Calculated properties

WTaS2Se2, two-dimensional structure, +0.5% in-plane biaxial strain | DFT-PBE (remark: doubtful) | work function 5.69 eV
AlGa3N4 (P3m1), -2.4% (10-10) biaxial strain | GFN1-xTB (tight binding) | volume 12.4 Å³/atom
TaNb3N4 (Pmm2) | DFT-PBEsol | energy of formation -1.55 eV/atom
alpha-cesium lead bromide, [110]–[001] shear strain: +1.8% | PET-OMAD-S (machine-learned potential) | energy relative to the unstrained cell 0.113 meV/atom | shear stress 0.052 GPa
TaZr2HfN4 (P3m1), biaxially strained by -1.5% in the (0001) plane, cell otherwise fixed | DFT-PBE | density of states within about 0.4 eV of the Fermi level 0.324 states/eV per atom | energy relative to the unstrained cell 11.37 meV/atom | mean in-plane stress, positive in tension -10.55 GPa
Cr2Te3 (R-3) | DFT (LDA) | lattice constant a 6.641 Å | lattice constant c 17.10 Å | density 7.424 g/cm³ | mean distance to the nearest neighbour 2.646 Å | shortest distance from Te to its first shell of neighbours 2.640 Å | longest distance from Te to its first shell of neighbours 2.666 Å; vs lab value: Cr2Te3 (P-31c): density 7 g/cm³
ZrWS3Se (P3m1), -2.4% (0001) biaxial strain | r2SCAN+D3(BJ) (remark: doubtful) | density of states within about 0.2 eV of the Fermi level 0.184 states/eV per atom
Ge5C3 (P-43m) | SCAN | volume 14.5 Å³/atom
Ge2NPO (Cc), +3.6% (001) biaxial strain | DFT-PBE | calculated band gap 2.04 eV
TaNbCN (P3m1) | PET-OMat-S (machine-learned potential) | shear modulus (Hill average) 181.0 GPa | Young's modulus (Hill average) 452.4 GPa | elastic constant C11 533.6 GPa | elastic constant C12 171.0 GPa | elastic constant C13 151.2 GPa | elastic constant C33 713.2 GPa
WRuN2 (P4/mmm) | DFT-PBE | density of states within about 0.2 eV of the Fermi level 0.774 states/eV per atom | mean Fermi velocity 3.800 10⁵ m/s
InB2N3 (P3m1), uniaxial [0001] strain of -3.6% | PET-MAD-S 1.6+D3(BJ) (machine-learned potential) | volume 8.6 Å³/atom
In4YSb3N8 (P3m1) | DFT-PBEsol | density 6.345 g/cm³ | mean distance to the nearest neighbour 2.177 Å | lattice constant a 3.660 Å | lattice constant c 23.13 Å | mean distance from the Sb site to its 4 nearest neighbours 2.251 Å
Ta2AlLaO8 (P2) | DFT-PBE (remark: without LO-TO splitting) | top optical phonon 799 cm-1
Al2PAs (R3m), +3.6% biaxial strain in the (0001) plane | DFT-PBEsol | energy relative to the unstrained cell 28.07 meV/atom | mean in-plane stress, positive in tension 5.527 GPa
V2Ti4Sr3O15 (P1) | PBE+U | energy of formation -3.27 eV/atom
ZrSSe, two-dimensional structure | DFT (LDA) | mean in-plane Young's modulus of the sheet 72.34 N/m
PdCoGe2 (Pmn21), uniaxial [100] strain of +1.5% | rSCAN | volume 14.5 Å³/atom
GaBi2ScO6 (R-3), -2% (0001) biaxial strain | DFT (r2SCAN) | calculated band gap 2.97 eV
MoGe (P213) | PET-OMat-S (machine-learned potential) | energy of formation -0.12 eV/atom
NaHV2O6 (R3) | PET-MAD-S 1.6+D3(BJ) (machine-learned potential) | volume 10.5 Å³/atom
AlIn2AsSb2 (P3m1) | PBE+D3(BJ) | volume 30.5 Å³/atom
SnZrMg2O6 (Fm-3m) | DFT (r2SCAN) | density 4.488 g/cm³ | mean distance to the nearest neighbour 2.173 Å | lattice constant a 8.066 Å | mean distance from the Mg site to its 12 nearest neighbours 2.852 Å
AlScGaInO6 (R3) | DFT-PBE (remark: doubtful: it includes the strain energy of another functional's geometry) | energy of formation -2.41 eV/atom
NbRuBa2O6 (P4/mmm), +0.8% (110) biaxial strain | DFT-PBE (remark: doubtful) | spin polarisation near the Fermi level -38.77 % | largest spin moment on one atom 0.929 μB
Ga2InSc2La2N7 (Imm2), in the Y2Sc2InGa2N7 lattice | DFT-PBEsol (remark: doubtful: the gap is so narrow that the bands may be inverted) | hole mass (harmonic mean over directions) 0.583 m_e
TaSi5C6 (P3m1) | DFT (r2SCAN) | energy of formation -0.22 eV/atom
TaZrHfN3 (P3m1), pressurized to 5 GPa | DFT-PBE | density of states within about 0.4 eV of the Fermi level 0.359 states/eV per atom
Mg2Zn2Na (I4/mmm) | DFT (LDA) | volume 20.6 Å³/atom
GaSc2N3 (Immm), pressurized to 5 GPa | DFT-PBE | lattice constant a 3.120 Å | lattice constant b 4.475 Å | lattice constant c 9.251 Å | density 5.185 g/cm³ | mean distance to the nearest neighbour 2.176 Å | shortest distance from Ga to its first shell of neighbours 2.165 Å
YTaO4 (C2/m) | DFT-PBE | shortest distance from Ta to its first shell of neighbours 1.845 Å | longest distance from Ta to its first shell of neighbours 2.273 Å
W2Zr3Si3 (P63/mcm), [11-20]–[1-100] shear strain: +1.8% | DFT-PBEsol | mean distance to the nearest neighbour 2.659 Å | shortest distance from Si to its first shell of neighbours 2.665 Å | longest distance from Si to its first shell of neighbours 3.059 Å